Relaxed structures from a DFT study of these cases:
- Mg on Ga's site with added H near the interface of SiO2 on the polar faces of GaN
- Mg on Ga's site near the interface of SiO2 on the polar faces of GaN

They can include metastable forms and reference structures, such as a clean host or a free molecule. Learned potentials proposed many of the starting structures, and made any amorphous part.

A periodic cell (Ga78H6MgN75O73Si33, net moment 1 μB), relaxed in HSE06:
266
Lattice="11.4786 0 0 -0.4415 11.4701 0 0.483 -0.349 25.1699" pbc="T T T"
N 2.309 8.886 0.439
N 8.467 7.247 0.509
N 4.605 11.153 0.602
N 9.392 4.224 0.697
N 6.257 4.922 0.738
N 3.232 5.771 0.716
N 0.126 6.517 0.724
N 5.42 8.054 0.689
N 1.903 0.501 0.848
N 1.021 3.511 0.85
N 10.723 9.607 0.824
N 7.733 10.39 0.84
N 10.325 1.229 0.903
N 7.209 1.967 0.888
N 4.122 2.763 0.959
Ga 4.084 9.389 1.221
Ga 8.023 5.473 1.262
Ga 1.89 7.099 1.266
Ga 10.266 7.779 1.255
Ga 7.207 8.587 1.329
Ga 1.039 10.131 1.323
Ga 6.772 0.156 1.379
Ga 3.734 0.925 1.35
Ga 8.987 2.474 1.432
Ga 2.775 4.035 1.438
Ga 11.131 4.778 1.368
Ga 5.009 6.243 1.37
Ga 0.575 1.747 1.495
Ga 5.892 3.227 1.518
Ga 9.466 10.93 1.489
N 8.076 5.542 3.247
N 1.911 7.094 3.24
N 10.266 7.824 3.239
N 4.106 9.363 3.213
N 6.768 0.17 3.331
N 3.695 0.939 3.323
N 11.16 4.772 3.322
N 5.001 6.303 3.305
N 7.204 8.581 3.274
N 1.035 10.117 3.28
N 0.598 1.729 3.412
N 8.967 2.487 3.379
N 5.887 3.238 3.426
N 2.782 4.026 3.367
N 9.433 10.894 3.408
Ga 3.231 5.824 3.942
Ga 0.136 6.574 3.899
Ga 8.523 7.307 3.933
Ga 5.428 8.095 3.928
Ga 2.365 8.859 3.924
Ga 10.753 9.588 3.943
Ga 4.562 11.126 3.949
Ga 1.929 0.429 3.952
Ga 10.303 1.22 4.012
Ga 7.208 1.947 4.002
Ga 4.105 2.729 3.991
Ga 1.015 3.524 3.994
Ga 9.388 4.288 3.96
Ga 6.332 5.045 3.972
Ga 7.649 10.363 3.959
N 1.918 0.441 5.903
N 7.202 1.966 5.935
N 4.109 2.751 5.936
N 1.017 3.518 5.927
N 9.394 4.293 5.911
N 6.332 5.048 5.91
N 3.242 5.824 5.88
N 0.148 6.579 5.87
N 8.533 7.322 5.89
N 5.446 8.098 5.891
N 2.367 8.871 5.878
N 10.759 9.609 5.897
N 7.653 10.379 5.901
N 4.568 11.144 5.903
N 10.308 1.221 5.954
Ga 3.682 0.95 6.528
Ga 0.611 1.724 6.548
Ga 8.963 2.502 6.536
Ga 5.892 3.268 6.549
Ga 2.784 4.054 6.527
Ga 11.166 4.796 6.518
Ga 1.923 7.089 6.511
Ga 10.291 7.838 6.535
Ga 1.042 10.133 6.534
Ga 9.421 10.883 6.524
Ga 6.777 0.178 6.554
Ga 8.073 5.558 6.581
Ga 5.007 6.313 6.577
Ga 7.214 8.602 6.567
Ga 4.131 9.365 6.575
N 6.793 0.191 8.507
N 3.675 0.985 8.477
N 0.628 1.728 8.518
N 8.955 2.504 8.469
N 5.897 3.261 8.499
N 2.756 4.068 8.461
N 11.163 4.792 8.466
N 8.067 5.552 8.549
N 5 6.24 8.5
N 1.937 7.098 8.457
N 10.307 7.851 8.507
N 7.292 8.634 8.488
N 4.094 9.421 8.511
N 1.035 10.162 8.501
N 9.446 10.905 8.47
Ga 10.29 1.233 9.026
Ga 4.092 2.798 9.028
Ga 0.183 6.572 9.04
Ga 1.957 0.447 9.148
Ga 7.201 1.981 9.133
Ga 1.022 3.546 9.1
Ga 9.404 4.269 9.128
Ga 3.262 5.825 9.146
Ga 8.51 7.345 9.144
Ga 2.362 8.876 9.101
Ga 10.764 9.651 9.109
Ga 7.692 10.379 9.144
Ga 4.565 11.184 9.081
Ga 6.287 5.035 9.217
Mg 5.487 8.072 9.198
N 10.303 1.248 10.938
N 4.043 2.831 10.917
N 0.183 6.591 10.975
N 7.173 1.99 11.098
N 0.986 3.538 11.085
N 9.408 4.235 11.059
N 3.249 5.837 11.101
N 2.383 8.896 11.073
N 10.819 9.627 11.115
N 7.752 10.415 11.099
N 4.559 11.214 11.059
N 8.522 7.333 11.165
N 1.979 0.474 11.259
N 6.266 5.018 11.272
Ga 0.562 1.728 11.435
Ga 10.321 7.828 11.406
N 5.49 8.109 11.353
Ga 4.168 9.404 11.442
Ga 6.81 0.188 11.702
Ga 3.801 1.111 11.687
Ga 8.965 2.458 11.712
Ga 5.772 3.174 11.687
Ga 2.769 4.061 11.749
Ga 11.148 4.84 11.661
Ga 1.918 7.09 11.74
Ga 9.522 10.959 11.691
Ga 8.092 5.495 11.76
Ga 7.264 8.678 11.901
Ga 1.086 10.118 11.853
Ga 4.949 6.338 11.95
O 4.864 2.025 13.172
O 10.714 -0.022 13.311
H 2.741 3.939 13.276
O 11.085 5.428 13.38
O 6.107 11.193 13.412
O 8.956 1.937 13.451
O 8.408 5.271 13.512
O 1.332 9.703 13.632
O 7.484 8.957 13.697
O 4.73 6.341 13.821
H 2.301 7.464 13.961
Si 9.728 0.806 14.31
Si 9.789 5.353 14.321
Si 6.995 10.315 14.426
Si 4.908 2.335 14.781
O 2.796 7.83 14.771
O 6.038 3.514 14.905
Si 2.194 9.473 14.931
O 3.49 10.407 14.953
O 8.26 11.194 14.954
Si 3.889 6.48 15.155
O 3.441 2.805 15.295
O 9.916 4.077 15.289
O 2.757 5.343 15.334
O 9.724 6.678 15.287
O 10.582 1.519 15.495
O 5.303 1.059 15.679
O 5.982 10.091 15.696
O 0.891 3.389 15.79
Si 2.419 3.871 15.953
O 7.378 5.724 15.992
Si 4.651 10.953 15.972
Si 10.813 3.011 16.071
Si 6.763 4.214 16.182
O 1.446 9.464 16.32
Si 8.566 6.798 16.398
O 4.663 6.77 16.56
O 8.199 8.373 16.632
O 7.801 3.168 16.823
O 10.43 9.813 16.869
O 5.548 4.42 17.243
O 2.648 3.991 17.521
Si 0.402 9.53 17.543
Si 8.948 9.539 17.485
O 4.114 10.725 17.474
O 10.286 3.067 17.623
O 8.002 10.83 17.718
Si 5.222 5.877 17.864
O 9.09 6.317 17.854
Si 8.735 3.051 18.149
O 0.473 8.112 18.329
O 0.851 10.749 18.519
O 6.57 6.347 18.667
O 8.426 1.683 18.928
Si 2.704 4.774 18.914
O 4.022 5.731 18.924
Si 4.764 -0.261 19.009
Si 7.901 0.167 19.031
O 9.326 9.09 19.002
O 1.412 5.721 19.124
Si 8.105 5.871 19.06
O 6.314 0.121 19.151
O 8.304 4.261 19.154
O 3.919 1.102 19.251
Si 0.946 7.199 19.588
O 2.804 3.579 19.969
O 3.887 9.984 19.99
Si 1.111 -0.22 20.063
O 1.618 1.29 20.338
Si 3.078 2.027 20.296
O 2.233 7.91 20.251
Si 9.373 10.011 20.343
O 8.564 6.56 20.438
O 8.042 10.914 20.363
O 10.589 11.072 20.415
O 11.197 7.002 20.638
Si 2.772 9.273 20.938
O 1.521 10.292 21.033
Si 9.743 7.281 21.285
O 9.507 8.873 21.457
O 3.962 2.159 21.632
O 5.351 0.045 22.343
O 3.21 8.889 22.45
Si 4.84 1.488 22.794
O 9.627 6.724 22.817
O 5.728 8.981 23.404
O 6.048 2.271 23.538
O 4.93 4.507 23.499
O 11.072 4.621 23.54
O 1.104 7.681 23.542
O 9.807 2.26 23.612
O 8.37 4.422 23.634
O 2.342 5.082 23.559
O 1.135 1.203 23.733
O 6.978 6.591 23.663
O 7.8 -0.228 23.806
O 4.286 6.94 23.812
Si 2.29 8.716 23.796
O 8.337 8.663 23.816
Ga 5.616 10.719 23.785
O 9.921 10.68 23.823
O 3.708 1.077 23.945
Ga 0.774 5.921 23.939
Si 8.528 7.078 23.947
O 1.692 10.233 23.866
Si 9.804 3.796 24.045
Ga 6.61 4.029 23.958
Ga 10.869 0.919 24.103
Si 3.79 5.413 24.094
Si 5.743 7.588 24.094
Si 8.459 10.193 24.245
Si 2.333 0.309 24.264
H 7.668 1.584 25.034
H 1.513 3.112 24.998
H 11.15 9.376 24.979
H 4.675 2.433 25.115

A periodic cell (Ga78H6MgN75O73Si33, net moment 1 μB), relaxed in HSE06:
266
Lattice="11.4786 0 0 -0.4415 11.4701 0 0.483 -0.349 25.1699" pbc="T T T"
N 2.305 8.86 0.442
N 8.458 7.218 0.511
N 4.592 11.124 0.612
N 9.381 4.195 0.7
N 6.246 4.892 0.747
N 3.224 5.743 0.718
N 0.118 6.491 0.719
N 5.41 8.022 0.694
N 1.008 3.478 0.85
N 10.709 9.575 0.826
N 1.889 0.47 0.85
N 10.311 1.201 0.908
N 7.196 1.936 0.9
N 7.718 10.362 0.853
N 4.109 2.73 0.965
Ga 4.073 9.357 1.227
Ga 8.013 5.444 1.263
Ga 1.88 7.072 1.265
Ga 10.254 7.747 1.254
Ga 7.196 8.557 1.332
Ga 1.028 10.099 1.318
Ga 6.756 0.125 1.389
Ga 3.717 0.893 1.357
Ga 8.975 2.444 1.437
Ga 2.762 4.004 1.433
Ga 11.121 4.75 1.363
Ga 4.997 6.214 1.376
Ga 0.562 1.714 1.498
Ga 5.877 3.195 1.523
Ga 9.454 10.9 1.492
N 8.057 5.503 3.249
N 1.894 7.055 3.244
N 10.249 7.784 3.24
N 4.09 9.324 3.226
N 6.748 0.129 3.344
N 3.674 0.899 3.332
N 11.143 4.732 3.318
N 4.984 6.266 3.316
N 7.184 8.542 3.283
N 1.018 10.078 3.278
N 0.579 1.686 3.417
N 8.948 2.447 3.387
N 5.864 3.197 3.434
N 2.762 3.984 3.363
N 9.416 10.854 3.413
Ga 3.21 5.777 3.94
Ga 0.117 6.531 3.9
Ga 8.506 7.266 3.931
Ga 5.411 8.056 3.94
Ga 2.343 8.823 3.926
Ga 10.738 9.548 3.942
Ga 1.907 0.384 3.961
Ga 10.284 1.178 4.019
Ga 7.187 1.908 4.006
Ga 4.08 2.689 3.998
Ga 0.996 3.482 3.992
Ga 9.371 4.249 3.96
Ga 6.315 5.002 3.972
Ga 7.633 10.324 3.965
Ga 4.541 11.088 3.958
N 1.89 0.385 5.914
N 7.173 1.916 5.94
N 4.074 2.701 5.947
N 0.992 3.465 5.922
N 9.368 4.248 5.91
N 6.309 4.997 5.913
N 3.216 5.762 5.879
N 0.125 6.524 5.871
N 8.51 7.274 5.889
N 5.421 8.052 5.922
N 2.339 8.831 5.885
N 10.74 9.559 5.894
N 7.635 10.332 5.913
N 4.542 11.101 5.917
N 10.283 1.168 5.964
Ga 3.646 0.902 6.547
Ga 8.936 2.456 6.53
Ga 5.857 3.216 6.55
Ga 2.743 3.998 6.55
Ga 11.144 4.735 6.522
Ga 1.904 7.04 6.497
Ga 10.27 7.791 6.532
Ga 9.411 10.825 6.539
Ga 6.754 0.129 6.56
Ga 0.59 1.676 6.556
Ga 8.05 5.512 6.585
Ga 4.973 6.245 6.564
Ga 7.209 8.555 6.567
Ga 4.093 9.329 6.572
Ga 1.006 10.085 6.564
N 1.929 7.042 8.426
N 6.765 0.132 8.519
N 3.63 0.923 8.498
N 0.601 1.669 8.514
N 8.92 2.454 8.459
N 5.849 3.204 8.498
N 2.697 4.001 8.491
N 11.135 4.714 8.468
N 4.958 6.168 8.501
N 10.28 7.79 8.487
N 7.284 8.58 8.511
N 4.053 9.382 8.537
N 0.991 10.099 8.54
N 9.439 10.826 8.489
N 8.03 5.508 8.552
Ga 10.268 1.177 9.002
Ga 4.044 2.738 9.048
Ga 0.165 6.515 8.99
Mg 5.447 8.02 8.986
Ga 7.167 1.936 9.117
Ga 9.367 4.222 9.117
Ga 2.312 8.806 9.114
Ga 7.683 10.335 9.149
Ga 4.532 11.15 9.096
Ga 1.901 0.396 9.204
Ga 0.966 3.456 9.17
Ga 6.254 4.969 9.216
Ga 3.214 5.758 9.159
Ga 8.518 7.289 9.178
Ga 10.735 9.545 9.188
N 10.235 1.188 10.882
N 3.986 2.763 10.937
N 0.225 6.513 10.86
N 7.129 1.947 11.07
N 9.353 4.207 11.059
N 3.223 5.761 11.097
N 2.356 8.796 11.073
N 7.747 10.369 11.113
N 4.535 11.167 11.094
N 0.892 3.428 11.199
N 8.513 7.269 11.174
N 10.785 9.484 11.241
N 1.926 0.404 11.274
N 6.216 4.944 11.254
Ga 4.074 9.389 11.449
Ga 8.923 2.416 11.649
Ga 11.098 4.84 11.595
N 5.476 8.066 11.553
Ga 6.802 0.156 11.689
Ga 3.737 1.055 11.715
Ga 0.436 1.576 11.681
Ga 5.722 3.103 11.708
Ga 10.357 7.592 11.652
Ga 9.546 10.917 11.663
Ga 2.704 3.988 11.775
Ga 8.019 5.446 11.763
Ga 1.891 6.997 11.771
Ga 7.361 8.643 11.928
Ga 1.082 10.036 11.91
Ga 4.887 6.173 12.002
O 10.628 6.04 13.051
O 10.953 0.328 13.173
O 4.879 2.057 13.2
H 2.727 3.939 13.307
H 1.683 6.945 13.288
O 6.645 -0.174 13.428
O 8.952 2.006 13.415
O 8.185 5.316 13.554
O 1.499 9.768 13.649
O 7.448 8.962 13.717
O 4.79 6.371 13.817
Si 9.83 0.945 14.24
Si 9.604 5.583 14.24
Si 7.08 10.387 14.413
Si 4.949 2.428 14.804
O 8.493 11.158 14.755
O 6.051 3.635 14.887
O 3.151 8.072 14.937
O 10.139 4.259 14.969
Si 2.38 9.493 14.951
O 3.547 10.629 14.978
Si 3.916 6.67 15.151
O 3.5 2.916 15.323
O 2.808 5.482 15.329
O 9.614 6.826 15.277
O 10.595 1.691 15.449
O 5.413 1.2 15.733
O 0.975 3.51 15.697
O 6.106 10.26 15.712
Si 10.888 3.21 15.936
Si 2.487 4.019 15.937
O 7.365 5.831 16.038
Si 4.735 11.084 15.985
Si 6.772 4.306 16.176
O 1.509 9.571 16.294
Si 8.515 6.931 16.444
O 4.776 6.772 16.557
O 7.897 3.288 16.714
O 8.18 8.505 16.676
O 10.485 9.856 16.862
O 5.622 4.434 17.313
O 10.342 3.338 17.471
O 2.634 4.108 17.519
Si 0.48 9.584 17.51
Si 9.012 9.636 17.502
O 4.245 10.808 17.497
O 8.1 10.957 17.694
Si 5.27 5.92 17.871
O 9.112 6.448 17.866
Si 8.816 3.191 18.053
O 0.527 8.16 18.3
O 0.893 10.788 18.528
O 6.603 6.414 18.696
O 8.571 1.807 18.827
Si 2.746 4.854 18.927
O 4.065 5.802 18.933
Si 4.88 -0.185 19.031
Si 8.008 0.306 19.002
O 9.375 9.19 19.02
O 8.358 4.348 19.099
Si 8.137 5.955 19.066
O 6.421 0.265 19.164
O 1.458 5.793 19.201
O 3.992 1.149 19.284
Si 0.991 7.291 19.592
O 2.892 3.641 19.96
O 4.025 10.038 20.006
Si 1.191 -0.151 20.059
O 2.271 8.032 20.235
O 1.648 1.384 20.284
Si 3.124 2.086 20.29
O 8.153 11.075 20.345
Si 9.433 10.098 20.366
O 8.606 6.613 20.453
O 10.695 11.094 20.488
O 11.232 7.131 20.646
Si 2.87 9.361 20.936
O 1.677 10.445 21.041
Si 9.771 7.359 21.296
O 9.481 8.943 21.477
O 3.959 2.185 21.665
O 5.356 0.045 22.348
O 3.245 8.921 22.459
Si 4.831 1.48 22.808
O 9.652 6.758 22.82
O 5.728 8.964 23.418
O 4.935 4.501 23.496
O 11.061 4.606 23.543
O 1.138 7.646 23.519
O 9.795 2.241 23.615
O 6.035 2.254 23.573
O 8.367 4.418 23.639
O 2.339 5.045 23.564
O 1.123 1.178 23.738
O 6.975 6.572 23.66
O 7.788 -0.245 23.822
O 4.274 6.925 23.814
O 8.317 8.642 23.834
Si 2.305 8.698 23.783
Ga 5.603 10.703 23.79
O 9.906 10.657 23.839
O 3.698 1.041 23.95
Ga 0.775 5.898 23.931
Si 8.528 7.058 23.943
O 1.668 10.2 23.875
Si 9.797 3.777 24.047
Ga 6.607 4.013 23.966
Ga 10.856 0.897 24.105
Si 3.785 5.392 24.093
Si 5.738 7.565 24.096
Si 2.318 0.278 24.263
Si 8.444 10.171 24.256
H 7.65 1.551 25.046
H 1.5 3.073 24.999
H 11.137 9.347 24.981
H 4.672 2.396 25.122

A periodic cell (Ga78H6MgN75O73Si33, charge +1), relaxed in HSE06:
266
Lattice="11.4786 0 0 -0.4415 11.4701 0 0.483 -0.349 25.1699" pbc="T T T"
N 2.299 8.865 0.442
N 8.453 7.221 0.51
N 4.587 11.13 0.611
N 9.374 4.201 0.708
N 3.217 5.75 0.72
N 0.112 6.497 0.72
N 5.405 8.026 0.693
N 6.24 4.897 0.751
N 10.704 9.58 0.828
N 1.883 0.477 0.853
N 10.306 1.207 0.912
N 7.189 1.943 0.904
N 1.002 3.486 0.855
N 7.714 10.366 0.854
N 4.102 2.738 0.97
Ga 10.247 7.752 1.245
Ga 4.067 9.364 1.213
Ga 3.712 0.899 1.346
Ga 8.005 5.451 1.256
Ga 1.873 7.08 1.256
Ga 7.191 8.561 1.32
Ga 1.024 10.105 1.309
Ga 6.752 0.129 1.379
Ga 8.969 2.449 1.432
Ga 2.756 4.013 1.431
Ga 11.115 4.757 1.357
Ga 4.99 6.22 1.368
Ga 0.557 1.719 1.494
Ga 5.871 3.203 1.522
Ga 9.449 10.906 1.487
N 1.889 7.06 3.245
N 10.243 7.79 3.241
N 4.084 9.33 3.22
N 6.744 0.135 3.342
N 3.669 0.905 3.332
N 11.137 4.738 3.322
N 8.05 5.509 3.254
N 4.977 6.27 3.314
N 7.18 8.548 3.278
N 1.013 10.084 3.277
N 0.575 1.692 3.42
N 8.943 2.452 3.39
N 5.859 3.204 3.44
N 2.757 3.991 3.37
N 9.411 10.859 3.414
Ga 3.204 5.785 3.937
Ga 0.111 6.537 3.891
Ga 8.498 7.273 3.926
Ga 5.405 8.063 3.924
Ga 2.34 8.829 3.919
Ga 10.734 9.554 3.936
Ga 4.537 11.093 3.949
Ga 1.904 0.389 3.955
Ga 10.28 1.182 4.014
Ga 7.182 1.912 4.002
Ga 4.074 2.692 3.995
Ga 0.99 3.487 3.989
Ga 9.365 4.254 3.955
Ga 6.306 5.011 3.97
Ga 7.628 10.328 3.958
N 1.887 0.391 5.915
N 7.166 1.925 5.942
N 0.987 3.473 5.927
N 9.361 4.256 5.912
N 6.299 5.009 5.92
N 3.213 5.771 5.886
N 0.118 6.532 5.873
N 8.501 7.282 5.889
N 5.418 8.058 5.899
N 2.338 8.837 5.881
N 10.738 9.566 5.894
N 7.629 10.337 5.911
N 4.538 11.105 5.912
N 10.278 1.175 5.965
N 4.068 2.706 5.952
Ga 3.644 0.902 6.55
Ga 8.93 2.463 6.531
Ga 11.137 4.745 6.521
Ga 1.895 7.054 6.492
Ga 10.259 7.803 6.528
Ga 9.402 10.831 6.537
Ga 6.746 0.135 6.56
Ga 0.586 1.681 6.558
Ga 5.85 3.227 6.552
Ga 2.738 4.006 6.551
Ga 8.041 5.524 6.587
Ga 4.968 6.277 6.578
Ga 7.187 8.563 6.577
Ga 4.097 9.331 6.579
Ga 1.005 10.092 6.565
N 1.93 7.042 8.43
N 6.763 0.135 8.518
N 3.634 0.914 8.502
N 0.602 1.669 8.516
N 8.918 2.457 8.46
N 5.846 3.211 8.498
N 2.695 3.996 8.498
N 11.135 4.716 8.473
N 4.961 6.182 8.504
N 10.276 7.795 8.483
N 7.273 8.579 8.498
N 4.073 9.367 8.515
N 1.002 10.096 8.541
N 9.445 10.825 8.486
N 8.024 5.512 8.552
Ga 10.269 1.174 9.011
Ga 0.16 6.516 8.993
Ga 7.167 1.934 9.13
Ga 4.05 2.727 9.058
Ga 9.365 4.22 9.126
Ga 2.342 8.809 9.126
Ga 4.539 11.125 9.119
Ga 1.907 0.394 9.224
Ga 0.966 3.448 9.19
Ga 6.253 4.972 9.242
Ga 3.22 5.753 9.162
Ga 8.509 7.294 9.193
Mg 5.471 8.01 9.236
Ga 10.744 9.544 9.201
Ga 7.685 10.324 9.157
N 10.232 1.186 10.884
N 3.991 2.759 10.941
N 0.236 6.522 10.862
N 7.127 1.952 11.073
N 9.362 4.209 11.059
N 3.247 5.752 11.106
N 2.381 8.8 11.077
N 7.745 10.363 11.108
N 4.531 11.15 11.101
N 0.895 3.428 11.209
N 8.514 7.271 11.17
N 10.793 9.486 11.239
N 1.93 0.408 11.278
N 6.218 4.948 11.253
N 5.482 8.053 11.359
Ga 4.145 9.335 11.507
Ga 11.104 4.847 11.611
Ga 6.795 0.153 11.693
Ga 3.752 1.046 11.736
Ga 0.426 1.565 11.711
Ga 8.92 2.418 11.66
Ga 5.72 3.116 11.733
Ga 1.904 7.021 11.739
Ga 10.343 7.603 11.672
Ga 9.53 10.91 11.677
Ga 2.717 3.99 11.786
Ga 8.018 5.458 11.768
Ga 7.257 8.622 11.919
Ga 1.096 10.039 11.916
Ga 4.93 6.287 12.01
O 10.642 6.06 13.051
O 10.961 0.342 13.169
O 4.881 2.051 13.197
H 2.727 3.916 13.317
H 1.741 6.876 13.272
O 6.657 -0.181 13.428
O 8.959 2.009 13.418
O 8.21 5.3 13.547
O 1.486 9.742 13.65
O 7.481 8.965 13.695
O 4.792 6.295 13.829
Si 9.833 0.947 14.249
Si 9.619 5.583 14.248
Si 7.095 10.37 14.409
O 8.504 11.155 14.746
Si 4.958 2.419 14.81
O 6.069 3.615 14.88
O 3.149 8.039 14.879
Si 2.386 9.464 14.946
O 10.173 4.257 14.956
O 3.555 10.598 14.967
Si 3.917 6.638 15.139
O 3.509 2.916 15.315
O 2.781 5.472 15.324
O 9.622 6.824 15.278
O 10.595 1.689 15.456
O 5.41 1.179 15.722
O 0.987 3.482 15.706
O 6.115 10.245 15.703
Si 10.897 3.207 15.945
Si 2.491 4.008 15.945
O 7.368 5.832 16.019
Si 4.74 11.062 15.979
Si 6.779 4.306 16.168
O 1.524 9.529 16.292
Si 8.515 6.931 16.442
O 4.758 6.763 16.555
O 7.909 3.295 16.709
O 8.186 8.505 16.667
O 10.498 9.845 16.856
O 5.624 4.433 17.298
O 10.345 3.344 17.474
O 2.652 4.098 17.522
Si 0.49 9.568 17.507
Si 9.022 9.631 17.496
O 4.245 10.796 17.49
O 8.116 10.956 17.686
Si 5.267 5.916 17.867
O 9.11 6.442 17.861
Si 8.818 3.192 18.055
O 0.529 8.15 18.306
O 0.908 10.778 18.517
O 6.604 6.412 18.685
O 8.571 1.805 18.821
Si 2.751 4.848 18.931
O 4.072 5.793 18.938
Si 4.885 -0.193 19.024
Si 8.015 0.301 18.993
O 9.378 9.181 19.014
O 6.427 0.252 19.15
O 8.357 4.347 19.102
Si 8.136 5.954 19.063
O 1.461 5.784 19.198
O 4.003 1.144 19.284
Si 0.995 7.28 19.594
Si 1.196 -0.16 20.047
O 2.891 3.635 19.963
O 4.027 10.033 20.003
O 2.277 8.019 20.241
O 1.654 1.374 20.277
Si 3.127 2.079 20.285
O 8.156 11.07 20.339
O 8.605 6.614 20.45
Si 9.436 10.094 20.357
O 10.698 11.089 20.472
O 11.237 7.121 20.651
Si 2.87 9.355 20.929
O 1.674 10.433 21.037
Si 9.773 7.358 21.289
O 9.486 8.942 21.474
O 3.954 2.186 21.667
O 5.353 0.052 22.344
O 3.242 8.927 22.46
Si 4.828 1.486 22.807
O 9.652 6.758 22.818
O 5.726 8.968 23.421
O 4.927 4.5 23.503
O 1.127 7.655 23.525
O 9.777 2.242 23.63
O 6.03 2.256 23.581
O 11.059 4.602 23.554
O 2.33 5.049 23.57
O 1.118 1.192 23.749
O 8.362 4.429 23.651
O 6.97 6.573 23.66
O 7.786 -0.238 23.83
O 4.269 6.927 23.816
O 8.313 8.644 23.837
Si 2.297 8.706 23.775
Ga 5.602 10.708 23.778
O 9.907 10.658 23.848
Ga 0.766 5.905 23.921
Si 8.524 7.058 23.934
O 1.658 10.207 23.879
O 3.698 1.042 23.956
Si 9.79 3.78 24.05
Ga 6.601 4.016 23.958
Ga 10.851 0.901 24.098
Si 3.778 5.397 24.09
Si 5.733 7.567 24.09
Si 2.314 0.285 24.261
Si 8.441 10.174 24.253
H 7.643 1.562 25.049
H 1.495 3.082 25.003
H 11.131 9.353 24.983
H 4.667 2.407 25.125
